Computed values

| crystal | case | functional | remark | result |
|---|---|---|---|---|
| gas-phase reaction Sb(OiPr)3 → Sb(OH)(OiPr)2 + propene | - | ωB97M-V//PBE0-D3(BJ) | not checked against measurements | reaction enthalpy at 298 K 59.4 kJ/mol; Gibbs energy of reaction at 298 K and 1 bar 4 kJ/mol; Gibbs energy of reaction at 500 K and 1 bar -37 kJ/mol; Gibbs energy of reaction at 700 K and 1 bar -77 kJ/mol |
| amorphous GaZnO_x (Ga/Zn = 2/1) | O atom (neighbours Ga at 1.86 Å (which has 4 O), Ga at 1.89 Å (3 O), Ga at 1.97 Å (4 O); 2.46 Å from the defect) at an O vacancy (charge +1; the missing O was bonded to 2 Ga and 2 Zn; nearest metals Ga at 1.8 Å, Ga at 2.0 Å, Zn at 2.5 Å, Zn at 2.5 Å and Zn at 2.8 Å) | DFT-r2SCAN | a learned potential made the glass; this form is never the stable one in HSE06 | net s spin on the atom (in its PAW sphere) 0.018 electrons; net p spin on the atom (in its PAW sphere) 0.052 electrons |
| aqueous conversion of [NbOF2(OH)(H2O)2] (octahedral, singlet) to [NbOF2(OH)(H2O)3] (pentagonal bipyramidal, singlet) | water in the balanced reaction taken as liquid | ωB97M-V/SMD//B3LYP-D4 with 12 explicit outer waters and a learned potential's vibrations | not checked against measurements; unsure by about 10 kJ/mol | standard Gibbs energy change at 25 °C 30.0 kJ/mol |
| cubic AlAs | point defect Ge_As, chemical potentials referenced to the elemental phases | r2SCAN with HSE06 band edges | not checked against measurements | formation energy with Fermi level in mid gap 1.82 eV; most stable charge with Fermi level in mid gap -1 e |